Relaxed structures from a DFT study of these cases:
- a layer of atomic F on the Cu(100) surface; 5.1 F atoms/nm²
- subsurface interstitial F under the Cu(100) surface
- inward diffusion of F at the Cu(100) surface
- outward diffusion of F at the Cu(100) surface
- the transition state for diffusion of F into the Cu(100) surface

They can include metastable forms, forms that only their symmetry keeps from distorting, and reference structures, such as a clean host or a free molecule. Many lattices were held, and may come from another functional. Learned potentials proposed many of the starting structures, and made any amorphous part.

A slab (63 Cu and 3 F atoms), relaxed in rev-vdW-DF2 with the first 18 atoms held:
66
Lattice="7.6515 0 0 0 7.6515 0 0 0 24.3" pbc="T T F"
Cu 1.275 1.275 5.5
Cu 3.826 1.275 5.5
Cu 6.376 1.275 5.5
Cu 1.275 3.826 5.5
Cu 3.826 3.826 5.5
Cu 6.376 3.826 5.5
Cu 1.275 6.376 5.5
Cu 3.826 6.376 5.5
Cu 6.376 6.376 5.5
Cu 0 0 7.303
Cu 2.55 0 7.303
Cu 5.101 0 7.303
Cu 0 2.55 7.303
Cu 2.55 2.55 7.303
Cu 5.101 2.55 7.303
Cu 0 5.101 7.303
Cu 2.55 5.101 7.303
Cu 5.101 5.101 7.303
Cu 1.277 1.275 9.109
Cu 3.825 1.275 9.108
Cu 6.375 1.275 9.107
Cu 1.278 3.826 9.106
Cu 3.826 3.828 9.11
Cu 6.375 3.826 9.108
Cu 1.277 6.377 9.107
Cu 3.825 6.376 9.107
Cu 6.378 6.375 9.107
Cu 0 -0.001 10.912
Cu 2.553 -0.001 10.914
Cu 5.095 2.55 10.912
Cu 0.002 2.553 10.915
Cu 2.552 2.556 10.915
Cu 0.008 5.096 10.91
Cu 2.551 5.104 10.915
Cu 5.102 5.104 10.913
Cu 5.099 7.648 10.914
Cu 1.277 1.271 12.708
Cu 3.816 1.277 12.722
Cu 6.37 1.269 12.7
Cu 1.285 3.83 12.732
Cu 3.828 3.842 12.726
Cu 6.372 3.827 12.707
Cu 1.28 6.381 12.72
Cu 3.825 6.375 12.728
Cu 6.39 6.365 12.709
Cu 2.544 0.015 14.55
Cu 5.1 2.537 14.513
Cu 7.627 2.533 14.484
Cu 2.541 2.561 14.523
Cu 0.02 5.084 14.533
Cu 5.145 5.114 14.536
Cu 5.113 7.642 14.495
Cu 7.64 7.636 14.527
Cu 2.549 5.138 14.553
Cu 3.849 3.876 16.243
Cu 6.33 1.226 16.299
Cu 1.246 1.283 16.272
Cu 3.738 1.381 16.308
Cu 1.354 3.842 16.313
Cu 6.338 3.783 16.299
Cu 6.378 6.295 16.343
Cu 3.858 6.38 16.312
Cu 1.368 6.399 16.351
F 0.051 2.723 17.531
F 4.847 0.23 17.567
F 0.053 6.35 17.796

A slab (63 Cu and 3 F atoms), relaxed in rev-vdW-DF2 with the first 18 atoms held:
66
Lattice="7.6515 0 0 0 7.6515 0 0 0 24.3" pbc="T T F"
Cu 1.275 1.275 5.5
Cu 3.826 1.275 5.5
Cu 6.376 1.275 5.5
Cu 1.275 3.826 5.5
Cu 3.826 3.826 5.5
Cu 6.376 3.826 5.5
Cu 1.275 6.376 5.5
Cu 3.826 6.376 5.5
Cu 6.376 6.376 5.5
Cu 0 0 7.303
Cu 2.55 0 7.303
Cu 5.101 0 7.303
Cu 0 2.55 7.303
Cu 2.55 2.55 7.303
Cu 5.101 2.55 7.303
Cu 0 5.101 7.303
Cu 2.55 5.101 7.303
Cu 5.101 5.101 7.303
Cu 1.276 1.276 9.107
Cu 3.827 1.275 9.113
Cu 6.375 1.277 9.112
Cu 1.275 3.827 9.113
Cu 3.826 3.826 9.108
Cu 6.376 3.825 9.113
Cu 1.276 6.375 9.112
Cu 3.824 6.377 9.113
Cu 6.375 6.376 9.107
Cu 0 0 10.923
Cu 2.546 0.005 10.92
Cu 0.005 2.546 10.92
Cu 2.551 2.551 10.923
Cu 5.097 2.554 10.92
Cu 2.554 5.098 10.92
Cu 5.101 5.101 10.923
Cu 7.646 5.106 10.92
Cu 5.106 7.647 10.92
Cu 1.276 1.277 12.741
Cu 3.833 1.269 12.726
Cu 6.37 1.281 12.726
Cu 1.269 3.833 12.726
Cu 3.826 3.826 12.74
Cu 6.383 3.818 12.726
Cu 1.282 6.37 12.726
Cu 3.818 6.383 12.726
Cu 6.375 6.375 12.741
Cu 0.001 -0.001 14.513
Cu 2.551 2.55 14.514
Cu 5.102 5.1 14.514
Cu 2.548 0.002 14.558
Cu 0.002 2.548 14.557
Cu 5.099 2.552 14.557
Cu 2.552 5.099 14.556
Cu 7.649 5.104 14.557
Cu 5.103 7.649 14.558
Cu 3.855 1.249 16.327
Cu 1.275 1.277 16.324
Cu 6.353 1.298 16.321
Cu 3.824 3.826 16.324
Cu 6.402 3.796 16.325
Cu 1.253 3.851 16.321
Cu 1.302 6.35 16.323
Cu 3.8 6.398 16.322
Cu 6.374 6.375 16.325
F 2.566 2.528 17.576
F 5.107 5.085 17.576
F 0.005 7.634 17.574

A slab (63 Cu and 3 F atoms), relaxed in rev-vdW-DF2 with the first 18 atoms held:
66
Lattice="7.6515 0 0 0 7.6515 0 0 0 24.3" pbc="T T F"
Cu 1.275 1.275 5.5
Cu 3.826 1.275 5.5
Cu 6.376 1.275 5.5
Cu 1.275 3.826 5.5
Cu 3.826 3.826 5.5
Cu 6.376 3.826 5.5
Cu 1.275 6.376 5.5
Cu 3.826 6.376 5.5
Cu 6.376 6.376 5.5
Cu 0 0 7.303
Cu 2.55 0 7.303
Cu 5.101 0 7.303
Cu 0 2.55 7.303
Cu 2.55 2.55 7.303
Cu 5.101 2.55 7.303
Cu 0 5.101 7.303
Cu 2.55 5.101 7.303
Cu 5.101 5.101 7.303
Cu 1.275 1.276 9.11
Cu 3.827 1.276 9.111
Cu 6.376 1.276 9.111
Cu 1.276 3.825 9.11
Cu 3.826 3.825 9.111
Cu 6.376 3.825 9.111
Cu 1.275 6.376 9.11
Cu 3.826 6.376 9.11
Cu 6.376 6.377 9.11
Cu 2.55 0.004 10.918
Cu 5.104 0.002 10.919
Cu 7.649 0.003 10.919
Cu 2.551 2.547 10.918
Cu 5.104 2.548 10.919
Cu 7.649 2.548 10.919
Cu 2.55 5.101 10.921
Cu 5.105 5.101 10.918
Cu 7.648 5.101 10.918
Cu 1.27 1.276 12.731
Cu 3.834 1.275 12.732
Cu 6.377 1.275 12.739
Cu 1.27 3.818 12.715
Cu 3.834 3.818 12.715
Cu 6.376 3.817 12.732
Cu 1.269 6.383 12.714
Cu 3.833 6.382 12.715
Cu 6.376 6.382 12.731
Cu 2.55 0.01 14.533
Cu 2.551 2.54 14.533
Cu 2.551 5.101 14.466
Cu 5.112 5.101 14.533
Cu 7.642 5.102 14.533
Cu 0.014 2.561 14.555
Cu 5.091 2.561 14.554
Cu 0.014 7.638 14.554
Cu 5.091 7.638 14.554
Cu 6.377 1.275 16.256
Cu 1.267 3.814 16.281
Cu 3.84 3.812 16.281
Cu 1.266 6.386 16.282
Cu 3.839 6.385 16.282
Cu 1.201 1.276 16.366
Cu 3.9 1.274 16.364
Cu 6.378 3.752 16.364
Cu 6.377 6.451 16.366
F 2.555 5.098 17.503
F 2.553 1.256 17.793
F 6.382 5.1 17.793

A slab (63 Cu and 3 F atoms), relaxed in rev-vdW-DF2 with the first 18 atoms held:
66
Lattice="7.6515 0 0 0 7.6515 0 0 0 24.3" pbc="T T F"
Cu 1.275 1.275 5.5
Cu 3.826 1.275 5.5
Cu 6.376 1.275 5.5
Cu 1.275 3.826 5.5
Cu 3.826 3.826 5.5
Cu 6.376 3.826 5.5
Cu 1.275 6.376 5.5
Cu 3.826 6.376 5.5
Cu 6.376 6.376 5.5
Cu 0 0 7.303
Cu 2.55 0 7.303
Cu 5.101 0 7.303
Cu 0 2.55 7.303
Cu 2.55 2.55 7.303
Cu 5.101 2.55 7.303
Cu 0 5.101 7.303
Cu 2.55 5.101 7.303
Cu 5.101 5.101 7.303
Cu 1.275 1.274 9.107
Cu 3.828 1.275 9.109
Cu 6.376 1.274 9.107
Cu 1.276 3.825 9.107
Cu 3.825 3.824 9.107
Cu 6.375 3.827 9.106
Cu 1.275 6.378 9.109
Cu 3.825 6.378 9.105
Cu 6.377 6.377 9.106
Cu 0 0.003 10.914
Cu 2.554 0.001 10.915
Cu 2.549 2.543 10.91
Cu 5.104 2.55 10.911
Cu 7.648 2.547 10.914
Cu 2.552 5.103 10.913
Cu 5.095 5.108 10.908
Cu 7.651 5.101 10.911
Cu 5.103 7.65 10.914
Cu 1.277 1.266 12.725
Cu 3.84 1.277 12.721
Cu 6.373 1.273 12.724
Cu 1.268 3.819 12.699
Cu 3.824 3.82 12.703
Cu 6.364 3.839 12.706
Cu 1.272 6.375 12.707
Cu 3.828 6.381 12.729
Cu 6.381 6.377 12.718
Cu 2.536 2.547 14.514
Cu 5.106 2.593 14.53
Cu 7.634 2.559 14.491
Cu 2.532 5.074 14.487
Cu 5.081 5.116 14.527
Cu 7.634 5.089 14.528
Cu 0.015 7.641 14.546
Cu 2.564 7.639 14.523
Cu 5.132 7.644 14.546
Cu 3.875 1.296 16.24
Cu 1.369 1.181 16.307
Cu 6.38 1.298 16.297
Cu 1.221 3.783 16.288
Cu 3.779 3.783 16.309
Cu 6.294 3.817 16.339
Cu 1.288 6.342 16.268
Cu 3.85 6.458 16.32
Cu 6.415 6.46 16.347
F 2.809 5.157 17.548
F 0.27 2.358 17.561
F 6.162 5.151 17.781

A slab (63 Cu and 3 F atoms), relaxed in rev-vdW-DF2 with the first 18 atoms held:
66
Lattice="7.6515 0 0 0 7.6515 0 0 0 24.3" pbc="T T F"
Cu 1.275 1.275 5.5
Cu 3.826 1.275 5.5
Cu 6.376 1.275 5.5
Cu 1.275 3.826 5.5
Cu 3.826 3.826 5.5
Cu 6.376 3.826 5.5
Cu 1.275 6.376 5.5
Cu 3.826 6.376 5.5
Cu 6.376 6.376 5.5
Cu 0 0 7.303
Cu 2.55 0 7.303
Cu 5.101 0 7.303
Cu 0 2.55 7.303
Cu 2.55 2.55 7.303
Cu 5.101 2.55 7.303
Cu 0 5.101 7.303
Cu 2.55 5.101 7.303
Cu 5.101 5.101 7.303
Cu 1.275 1.275 9.106
Cu 3.828 1.275 9.109
Cu 6.377 1.275 9.105
Cu 1.276 3.824 9.107
Cu 3.827 3.824 9.107
Cu 6.376 3.826 9.107
Cu 1.276 6.377 9.107
Cu 3.827 6.378 9.107
Cu 6.376 6.376 9.106
Cu 2.552 0.004 10.911
Cu 5.107 0.002 10.912
Cu 7.649 0.001 10.911
Cu 2.552 2.545 10.91
Cu 5.106 2.547 10.911
Cu 7.649 2.547 10.91
Cu 0.003 5.101 10.91
Cu 2.556 5.101 10.913
Cu 5.098 5.101 10.909
Cu 1.271 1.275 12.714
Cu 3.84 1.275 12.72
Cu 6.381 1.275 12.73
Cu 1.273 3.816 12.699
Cu 3.835 3.809 12.711
Cu 6.378 3.826 12.71
Cu 1.273 6.382 12.699
Cu 3.836 6.388 12.711
Cu 6.378 6.373 12.711
Cu 2.538 0.004 14.512
Cu 2.538 2.544 14.512
Cu 0.004 2.551 14.54
Cu 5.129 2.561 14.54
Cu 0.001 5.098 14.506
Cu 2.555 5.1 14.452
Cu 5.098 5.1 14.518
Cu 0.005 7.643 14.539
Cu 5.13 7.637 14.539
Cu 3.837 1.276 16.235
Cu 1.362 1.272 16.346
Cu 1.282 3.81 16.262
Cu 3.832 3.783 16.269
Cu 6.362 3.787 16.322
Cu 1.284 6.383 16.262
Cu 3.832 6.421 16.267
Cu 6.362 6.408 16.324
Cu 6.314 1.273 16.352
F 2.539 5.093 17.493
F 6.715 5.096 17.748
F 0.02 1.263 17.777

A slab (63 Cu and 3 F atoms), relaxed in rev-vdW-DF2 with the first 18 atoms held:
66
Lattice="7.6515 0 0 0 7.6515 0 0 0 24.3" pbc="T T F"
Cu 1.275 1.275 5.5
Cu 3.826 1.275 5.5
Cu 6.376 1.275 5.5
Cu 1.275 3.826 5.5
Cu 3.826 3.826 5.5
Cu 6.376 3.826 5.5
Cu 1.275 6.376 5.5
Cu 3.826 6.376 5.5
Cu 6.376 6.376 5.5
Cu 0 0 7.303
Cu 2.55 0 7.303
Cu 5.101 0 7.303
Cu 0 2.55 7.303
Cu 2.55 2.55 7.303
Cu 5.101 2.55 7.303
Cu 0 5.101 7.303
Cu 2.55 5.101 7.303
Cu 5.101 5.101 7.303
Cu 1.275 1.275 9.112
Cu 3.826 1.275 9.112
Cu 6.376 1.275 9.112
Cu 1.276 3.826 9.106
Cu 3.826 3.826 9.106
Cu 6.376 3.826 9.106
Cu 1.275 6.377 9.105
Cu 3.826 6.376 9.106
Cu 6.376 6.376 9.105
Cu 0 2.548 10.914
Cu 2.55 2.548 10.913
Cu 5.101 2.548 10.913
Cu 0 5.107 10.91
Cu 2.55 5.106 10.909
Cu 5.102 5.106 10.909
Cu 0 7.649 10.918
Cu 2.55 7.649 10.917
Cu 5.102 7.648 10.917
Cu 1.276 1.268 12.719
Cu 3.825 1.267 12.718
Cu 6.375 1.267 12.718
Cu 1.276 3.838 12.707
Cu 3.826 3.837 12.706
Cu 6.376 3.837 12.706
Cu 1.276 6.376 12.73
Cu 3.826 6.375 12.73
Cu 6.376 6.376 12.729
Cu 0 2.58 14.476
Cu 2.55 2.58 14.475
Cu 5.102 2.577 14.475
Cu 0.001 5.086 14.527
Cu 2.552 5.085 14.529
Cu 5.103 5.084 14.529
Cu 2.549 7.642 14.547
Cu 5.101 7.641 14.547
Cu 7.65 7.643 14.545
Cu 1.272 1.364 16.246
Cu 3.822 1.364 16.246
Cu 6.373 1.363 16.246
Cu 1.275 6.446 16.313
Cu 3.827 6.444 16.314
Cu 6.377 6.445 16.315
Cu 2.542 3.507 16.729
Cu 5.096 3.509 16.726
Cu 7.641 3.509 16.727
F 1.268 4.916 17.581
F 3.819 4.912 17.582
F 6.372 4.92 17.585

A slab (63 Cu and 3 F atoms), relaxed in rev-vdW-DF2 with the first 18 atoms held:
66
Lattice="7.6515 0 0 0 7.6515 0 0 0 24.3" pbc="T T F"
Cu 1.275 1.275 5.5
Cu 3.826 1.275 5.5
Cu 6.376 1.275 5.5
Cu 1.275 3.826 5.5
Cu 3.826 3.826 5.5
Cu 6.376 3.826 5.5
Cu 1.275 6.376 5.5
Cu 3.826 6.376 5.5
Cu 6.376 6.376 5.5
Cu 0 0 7.303
Cu 2.55 0 7.303
Cu 5.101 0 7.303
Cu 0 2.55 7.303
Cu 2.55 2.55 7.303
Cu 5.101 2.55 7.303
Cu 0 5.101 7.303
Cu 2.55 5.101 7.303
Cu 5.101 5.101 7.303
Cu 1.274 1.276 9.123
Cu 3.826 1.276 9.104
Cu 6.378 1.276 9.123
Cu 1.273 3.837 9.113
Cu 3.826 3.839 9.097
Cu 6.379 3.837 9.113
Cu 1.273 6.367 9.113
Cu 3.826 6.367 9.098
Cu 6.379 6.367 9.113
Cu 0.001 2.576 10.926
Cu 2.579 2.599 10.887
Cu 5.072 2.599 10.886
Cu 0.001 7.627 10.927
Cu 2.579 7.607 10.889
Cu 5.073 7.607 10.888
Cu 0.001 5.103 10.966
Cu 2.557 5.103 10.955
Cu 5.095 5.103 10.954
Cu 1.503 1.281 12.547
Cu 6.15 1.281 12.543
Cu 3.827 1.274 12.834
Cu 1.282 3.836 12.797
Cu 3.827 3.823 12.797
Cu 6.372 3.837 12.796
Cu 1.282 6.365 12.798
Cu 3.826 6.377 12.798
Cu 6.371 6.366 12.797
F 7.65 1.258 13.795
Cu 2.53 2.572 14.64
Cu 5.129 2.573 14.639
Cu 2.519 5.1 14.645
Cu 5.13 5.101 14.643
Cu 2.529 7.625 14.642
Cu 5.128 7.624 14.642
Cu 7.65 5.097 14.672
Cu 0.008 2.811 15
Cu 0.006 7.38 15.021
Cu 3.833 1.276 16.35
Cu 3.828 3.808 16.348
Cu 3.826 6.393 16.35
Cu 1.325 1.271 16.481
Cu 6.34 1.273 16.479
Cu 1.382 3.776 16.657
Cu 6.274 3.777 16.651
Cu 1.383 6.409 16.667
Cu 6.268 6.413 16.662
F 1.599 5.087 18.079
F 6.059 5.089 18.074

A slab (63 Cu and 3 F atoms), relaxed in rev-vdW-DF2 with the first 18 atoms held:
66
Lattice="7.6515 0 0 0 7.6515 0 0 0 24.3" pbc="T T F"
Cu 1.275 1.275 5.5
Cu 3.826 1.275 5.5
Cu 6.376 1.275 5.5
Cu 1.275 3.826 5.5
Cu 3.826 3.826 5.5
Cu 6.376 3.826 5.5
Cu 1.275 6.376 5.5
Cu 3.826 6.376 5.5
Cu 6.376 6.376 5.5
Cu 0 0 7.303
Cu 2.55 0 7.303
Cu 5.101 0 7.303
Cu 0 2.55 7.303
Cu 2.55 2.55 7.303
Cu 5.101 2.55 7.303
Cu 0 5.101 7.303
Cu 2.55 5.101 7.303
Cu 5.101 5.101 7.303
Cu 1.269 1.272 9.11
Cu 3.832 1.271 9.119
Cu 6.379 1.278 9.118
Cu 1.271 3.834 9.102
Cu 3.83 3.833 9.113
Cu 6.374 3.837 9.113
Cu 1.268 6.376 9.106
Cu 3.828 6.369 9.113
Cu 6.375 6.373 9.112
Cu 0.016 2.591 10.908
Cu 2.529 2.576 10.879
Cu 5.118 2.561 10.925
Cu 2.528 5.097 10.93
Cu 7.645 5.113 10.948
Cu 0 7.641 10.927
Cu 2.534 7.615 10.901
Cu 5.114 7.63 10.93
Cu 5.103 5.102 10.95
Cu 3.686 1.309 12.563
Cu 6.544 1.357 12.663
Cu 3.804 3.789 12.736
Cu 3.794 6.296 12.75
Cu 1.306 1.311 12.764
Cu 1.246 3.849 12.777
Cu 6.365 3.836 12.812
Cu 6.389 6.341 12.804
Cu 1.264 6.393 12.775
F 5.032 0.646 13.907
Cu 0.14 0.1 14.549
Cu 2.629 2.563 14.567
Cu 4.945 4.903 14.631
Cu 2.456 5.099 14.582
Cu 2.643 7.603 14.626
Cu 0.072 2.638 14.678
Cu 7.505 5.184 14.729
Cu 5.219 2.54 14.793
Cu 5.588 7.028 15.357
Cu 1.507 1.379 16.36
Cu 1.282 3.931 16.429
Cu 1.177 6.548 16.352
Cu 4.02 1.027 16.452
Cu 3.811 3.501 16.506
Cu 3.655 6.192 16.546
Cu 6.674 1.168 16.551
Cu 6.408 3.684 16.568
Cu 6.563 6.285 17.273
F 2.867 4.721 17.786
F 6.536 4.657 18.285

A slab (63 Cu and 3 F atoms), relaxed in rev-vdW-DF2 with the first 18 atoms held:
66
Lattice="7.6515 0 0 0 7.6515 0 0 0 24.3" pbc="T T F"
Cu 1.275 1.275 5.5
Cu 3.826 1.275 5.5
Cu 6.376 1.275 5.5
Cu 1.275 3.826 5.5
Cu 3.826 3.826 5.5
Cu 6.376 3.826 5.5
Cu 1.275 6.376 5.5
Cu 3.826 6.376 5.5
Cu 6.376 6.376 5.5
Cu 0 0 7.303
Cu 2.55 0 7.303
Cu 5.101 0 7.303
Cu 0 2.55 7.303
Cu 2.55 2.55 7.303
Cu 5.101 2.55 7.303
Cu 0 5.101 7.303
Cu 2.55 5.101 7.303
Cu 5.101 5.101 7.303
Cu 1.277 1.277 9.102
Cu 3.834 1.277 9.115
Cu 6.371 1.277 9.113
Cu 1.276 3.83 9.113
Cu 3.814 3.812 9.114
Cu 6.389 3.813 9.114
Cu 1.276 6.374 9.113
Cu 3.814 6.391 9.114
Cu 6.389 6.389 9.114
Cu 5.103 5.103 10.807
Cu 0.024 0.03 10.92
Cu 2.531 0.031 10.92
Cu 5.107 0.012 10.947
Cu 0.024 2.526 10.922
Cu 2.531 2.524 10.922
Cu 5.107 2.544 10.949
Cu 0.009 5.103 10.943
Cu 2.549 5.103 10.941
Cu 3.679 3.666 12.727
Cu 6.544 3.666 12.739
Cu 3.677 6.542 12.725
Cu 6.545 6.544 12.736
Cu 1.267 1.278 12.827
Cu 3.849 1.278 12.84
Cu 1.281 3.831 12.802
Cu 1.28 6.374 12.802
Cu 6.366 1.278 12.854
F 5.111 5.106 13.147
Cu 2.571 5.103 14.625
Cu 0 2.58 14.699
Cu 2.55 2.56 14.664
Cu 5.11 2.588 14.713
Cu 0.018 5.103 14.679
Cu 0 7.623 14.698
Cu 2.55 7.644 14.664
Cu 5.11 7.612 14.712
Cu 5.131 5.097 15.169
Cu 1.279 1.278 16.411
Cu 3.822 1.274 16.418
Cu 6.381 1.272 16.421
Cu 1.279 3.782 16.457
Cu 1.281 6.424 16.458
Cu 3.776 3.715 16.553
Cu 6.434 3.698 16.641
Cu 3.777 6.483 16.551
Cu 6.435 6.496 16.639
F 2.485 5.096 17.716
F 6.711 5.097 18.016

A slab (63 Cu and 3 F atoms), relaxed in rev-vdW-DF2 with the first 18 atoms held:
66
Lattice="7.6515 0 0 0 7.6515 0 0 0 24.3" pbc="T T F"
Cu 1.275 1.275 5.5
Cu 3.826 1.275 5.5
Cu 6.376 1.275 5.5
Cu 1.275 3.826 5.5
Cu 3.826 3.826 5.5
Cu 6.376 3.826 5.5
Cu 1.275 6.376 5.5
Cu 3.826 6.376 5.5
Cu 6.376 6.376 5.5
Cu 0 0 7.303
Cu 2.55 0 7.303
Cu 5.101 0 7.303
Cu 0 2.55 7.303
Cu 2.55 2.55 7.303
Cu 5.101 2.55 7.303
Cu 0 5.101 7.303
Cu 2.55 5.101 7.303
Cu 5.101 5.101 7.303
Cu 1.282 1.276 9.111
Cu 3.815 1.276 9.11
Cu 6.375 1.277 9.134
Cu 1.285 3.837 9.106
Cu 3.813 3.838 9.105
Cu 6.376 3.835 9.111
Cu 1.285 6.366 9.106
Cu 3.814 6.366 9.105
Cu 6.376 6.37 9.11
Cu 2.548 -0.001 10.945
Cu 0.05 2.603 10.89
Cu 2.548 2.551 10.944
Cu 5.046 2.605 10.887
Cu 0.004 5.103 10.945
Cu 5.097 5.103 10.945
Cu 0.05 7.603 10.89
Cu 5.046 7.601 10.886
Cu 2.55 5.101 10.96
Cu 6.369 1.276 12.341
Cu 1.274 1.275 12.789
Cu 3.823 1.276 12.785
Cu 1.272 3.824 12.782
Cu 3.826 3.824 12.779
Cu 6.376 3.836 12.78
Cu 1.273 6.376 12.782
Cu 3.827 6.377 12.779
Cu 6.376 6.371 12.78
F 6.386 1.282 14.32
Cu 2.551 2.548 14.637
Cu 2.549 5.097 14.607
Cu 2.552 7.647 14.636
Cu 4.969 2.73 14.75
Cu 5.106 5.104 14.656
Cu 7.639 5.105 14.667
Cu 4.973 7.478 14.745
Cu 0.132 2.736 14.762
Cu 0.132 7.475 14.756
Cu 1.277 1.273 16.439
Cu 3.844 1.271 16.434
Cu 1.294 3.807 16.525
Cu 3.801 3.799 16.519
Cu 1.296 6.391 16.517
Cu 3.802 6.393 16.511
Cu 6.376 3.776 16.559
Cu 6.378 6.45 16.561
Cu 6.388 1.288 16.729
F 2.556 5.083 17.75
F 6.201 5.112 18.003

A slab (63 Cu and 3 F atoms), relaxed in rev-vdW-DF2 with the first 18 atoms held:
66
Lattice="7.6515 0 0 0 7.6515 0 0 0 24.3" pbc="T T F"
Cu 1.275 1.275 5.5
Cu 3.826 1.275 5.5
Cu 6.376 1.275 5.5
Cu 1.275 3.826 5.5
Cu 3.826 3.826 5.5
Cu 6.376 3.826 5.5
Cu 1.275 6.376 5.5
Cu 3.826 6.376 5.5
Cu 6.376 6.376 5.5
Cu 0 0 7.303
Cu 2.55 0 7.303
Cu 5.101 0 7.303
Cu 0 2.55 7.303
Cu 2.55 2.55 7.303
Cu 5.101 2.55 7.303
Cu 0 5.101 7.303
Cu 2.55 5.101 7.303
Cu 5.101 5.101 7.303
Cu 1.281 1.276 9.111
Cu 3.821 1.278 9.114
Cu 6.376 1.278 9.117
Cu 1.279 3.829 9.111
Cu 3.821 3.823 9.108
Cu 6.378 3.829 9.115
Cu 1.277 6.372 9.113
Cu 3.819 6.372 9.104
Cu 6.381 6.372 9.11
Cu 0.023 0.002 10.913
Cu 0.019 2.56 10.922
Cu 2.552 2.557 10.935
Cu 5.091 2.567 10.917
Cu 0.016 5.106 10.933
Cu 2.554 5.098 10.942
Cu 5.079 5.104 10.914
Cu 2.558 7.633 10.927
Cu 5.076 7.621 10.888
Cu 6.279 1.191 12.59
Cu 1.406 1.228 12.727
Cu 6.342 3.917 12.691
Cu 6.364 6.395 12.721
Cu 3.841 1.25 12.767
Cu 3.832 3.803 12.788
Cu 1.32 3.876 12.77
Cu 3.811 6.344 12.777
Cu 1.271 6.398 12.788
F 7.535 2.244 13.904
Cu 5.217 2.528 14.512
Cu 5.143 7.592 14.548
Cu 2.513 5.027 14.624
Cu 5.09 5.079 14.645
Cu 7.531 5.291 14.552
Cu 2.6 7.598 14.639
Cu 0.008 0.092 14.687
Cu 2.818 2.523 14.743
Cu 0.629 3.209 15.475
Cu 1.2 6.311 16.328
Cu 4.089 1.117 16.383
Cu 3.758 6.294 16.435
Cu 1.491 1.165 16.477
Cu 6.533 1.808 16.506
Cu 4.658 3.545 16.599
Cu 6.276 6.976 16.592
Cu 2.153 4.002 16.948
Cu 6.982 4.464 16.933
F 3.683 4.751 17.946
F 6.504 5.872 18.19

A slab (63 Cu and 3 F atoms), relaxed in rev-vdW-DF2 with the first 18 atoms held:
66
Lattice="7.6515 0 0 0 7.6515 0 0 0 24.3" pbc="T T F"
Cu 1.275 1.275 5.5
Cu 3.826 1.275 5.5
Cu 6.376 1.275 5.5
Cu 1.275 3.826 5.5
Cu 3.826 3.826 5.5
Cu 6.376 3.826 5.5
Cu 1.275 6.376 5.5
Cu 3.826 6.376 5.5
Cu 6.376 6.376 5.5
Cu 0 0 7.303
Cu 2.55 0 7.303
Cu 5.101 0 7.303
Cu 0 2.55 7.303
Cu 2.55 2.55 7.303
Cu 5.101 2.55 7.303
Cu 0 5.101 7.303
Cu 2.55 5.101 7.303
Cu 5.101 5.101 7.303
Cu 1.276 1.275 9.108
Cu 3.826 1.273 9.109
Cu 6.378 1.274 9.107
Cu 1.276 3.824 9.108
Cu 3.827 3.825 9.107
Cu 6.377 3.826 9.106
Cu 1.277 6.378 9.105
Cu 3.826 6.376 9.109
Cu 6.377 6.376 9.107
Cu 2.548 0.001 10.915
Cu 5.107 0.002 10.914
Cu 2.552 2.544 10.911
Cu 5.106 2.544 10.911
Cu 7.65 2.548 10.912
Cu 0.008 5.107 10.911
Cu 2.548 5.103 10.914
Cu 5.105 5.101 10.908
Cu 0.003 7.65 10.915
Cu 1.265 1.276 12.725
Cu 3.83 1.267 12.721
Cu 6.383 1.274 12.726
Cu 1.277 3.819 12.707
Cu 3.836 3.82 12.696
Cu 6.387 3.838 12.705
Cu 1.277 6.382 12.732
Cu 3.836 6.375 12.705
Cu 6.377 6.376 12.719
Cu 2.567 2.548 14.511
Cu 5.114 2.561 14.495
Cu 7.641 2.59 14.533
Cu 0.019 5.114 14.533
Cu 2.571 5.075 14.482
Cu 5.12 5.088 14.525
Cu 2.546 7.641 14.521
Cu 5.096 7.644 14.544
Cu 7.62 7.642 14.55
Cu 1.23 1.291 16.238
Cu 3.728 1.187 16.307
Cu 6.379 1.299 16.307
Cu 1.312 3.779 16.302
Cu 3.87 3.782 16.296
Cu 6.455 3.817 16.343
Cu 3.821 6.349 16.263
Cu 1.267 6.449 16.309
Cu 6.353 6.461 16.352
F 2.324 5.115 17.538
F 4.855 2.31 17.564
F 6.443 5.142 17.792

A slab (63 Cu and 3 F atoms), relaxed in rev-vdW-DF2 with the first 18 atoms held:
66
Lattice="7.6515 0 0 0 7.6515 0 0 0 24.3" pbc="T T F"
Cu 1.275 1.275 5.5
Cu 3.826 1.275 5.5
Cu 6.376 1.275 5.5
Cu 1.275 3.826 5.5
Cu 3.826 3.826 5.5
Cu 6.376 3.826 5.5
Cu 1.275 6.376 5.5
Cu 3.826 6.376 5.5
Cu 6.376 6.376 5.5
Cu 0 0 7.303
Cu 2.55 0 7.303
Cu 5.101 0 7.303
Cu 0 2.55 7.303
Cu 2.55 2.55 7.303
Cu 5.101 2.55 7.303
Cu 0 5.101 7.303
Cu 2.55 5.101 7.303
Cu 5.101 5.101 7.303
Cu 1.27 1.271 9.106
Cu 3.829 1.283 9.113
Cu 6.381 1.277 9.112
Cu 1.268 3.82 9.103
Cu 3.83 3.818 9.114
Cu 6.379 3.818 9.113
Cu 1.271 6.377 9.108
Cu 3.828 6.378 9.119
Cu 6.383 6.377 9.117
Cu 0.012 0.013 10.938
Cu 2.535 0.03 10.905
Cu 5.117 0.018 10.919
Cu 0.006 2.536 10.944
Cu 2.526 2.548 10.921
Cu 5.117 2.552 10.947
Cu 0.015 5.075 10.923
Cu 2.519 5.069 10.888
Cu 5.12 5.091 10.914
Cu 3.706 6.324 12.558
Cu 3.806 1.352 12.717
Cu 3.807 3.855 12.718
Cu 6.527 6.329 12.69
Cu 1.29 1.234 12.832
Cu 6.41 1.295 12.782
Cu 1.246 3.773 12.783
Cu 6.382 3.846 12.784
Cu 1.283 6.357 12.775
F 5.028 7.07 13.948
Cu 5.032 2.724 14.521
Cu 2.54 5.065 14.499
Cu 7.574 2.437 14.633
Cu 2.567 2.545 14.635
Cu 2.743 7.61 14.569
Cu 0.009 5.016 14.693
Cu 5.112 5.127 14.762
Cu 0.288 7.554 14.799
Cu 5.702 0.589 15.438
Cu 1.151 3.52 16.423
Cu 1.516 6.17 16.434
Cu 1.877 1.066 16.515
Cu 6.19 3.644 16.475
Cu 3.604 4.176 16.501
Cu 4.146 1.851 16.64
Cu 6.643 6.366 16.651
Cu 3.984 7.024 16.726
Cu 7.239 1.43 16.924
F 3.001 5.623 17.838
F 6.345 4.948 17.961
